Q: What does HSE06 give for Fe on Ga's site next to Ge on Ga's site in wurtzite GaN [P63mc] (charge 0, spin 2, about C1 symmetry, nucleus: Ga with 4 N at 1.92 to 1.96 Å, 3.15 Å from the atom with the most spin, the higher in isotropic coupling's size of 2 such) (remark: the isotropic part lacks core polarization)?
A: The isotropic hf interaction constant a of ⁶⁹Ga is 10.3 MHz and the axial hyperfine coupling constant b of ⁶⁹Ga (with A∥ = a + 2b) is 0.78 MHz.